DFT results

Q: What does r2SCAN on HSE06 geometries give for Si on Y's site next to a vacancy of O in cubic Y2O3 (Ia-3) (charge 0, spin 1/2, on the Y site with 6 O at a mean 2.28 Å, about C1 symmetry, nucleus: Y with 5 O at 2.21 to 2.32 Å, 3.22 Å from the atom with the most spin) (remark: this charge is never the stable one; the isotropic part lacks core polarization)?
A: The isotropic ⁸⁹Y hyperfine coupling a is 6.19 MHz and the axial ⁸⁹Y hyperfine coupling b (A∥ = a + 2b) is -1.78 MHz.